Within HSE06, Lu on Hf's site next to Ti on Hf's site in monoclinic HfO2 (P21/c) (charge +2, spin 3/2, about C1 symmetry, nucleus: O with 3 Hf at 2.03 to 2.19 Å, 4.03 Å from the atom with the most spin) is found to have a ¹⁷O A-tensor eigenvalue of smallest magnitude of -0.07 MHz, a ¹⁷O HFC principal value A_ii (second largest in magnitude) of -1.25 MHz, an oxygen-17 hyperfine interaction tensor eigenvalue farthest from zero of -14.1 MHz and a core correction A_1c to the ¹⁷O Fermi-contact hyperfine coupling of 4.18 MHz.